hexagonal ordered W0.75Mo0.25Se2 (space group P-6m2), (0001) biaxial strain, ε = +2.4%; PBE0; calculated lowest direct band-gap energy E_dir: 2.184 eV
trigonal ordered In0.5Al0.5P0.5Sb0.5 (space group P3m1), constrained to the InAlAsSb lattice; HSE06 hybrid DFT; calculated lowest direct band-gap energy E_dir: 0.537 eV